Calculated properties

compound  space group  functional  magnetic moment [μB per atom]
Fe2CoPd  P4/mmm  DFT (LDA)  1.84